Computed values

Crystal	Symmetry	System	Functional	Result
GeSi3O8	C2/m	-0.8% biaxial strain in the (001) plane	HSE06@PBE	computed energy band gap 6.1 eV
In2Al2PAs3	Cm	-	GLLB-SC	computed energy band gap 1.8 eV
Zn6AlSb	R-3m	-	PET-OMAD-S (machine-learned potential)	formation energy 0.1 eV/atom
ZrWMo2Si4	Pmm2	-	r²SCAN	formation energy -0.2 eV/atom
Mg₂SnGeO₆	R3, no. 146	-	PBE	frequency of the lowest Γ-point optical mode (negative values denote imaginary frequencies) 163.1 cm-1
MnFeNi₆	Fm-3m, no. 225	-	LDA	net spin moment 1.2 Bohr magnetons per atom
PbSi₇	R3m, no. 160	-	PBE	density of electronic states g(E) within roughly 0.2 eV on either side of the Fermi level 0.144 states/eV per atom
InGaP₂	Pmc2₁, no. 26	Pm configuration, 67% heteroatomic pairs	SevenNet-0+D3(BJ) (machine-learned potential)	energy difference ΔE with respect to the P3m1 ordered configuration -19.54 meV/atom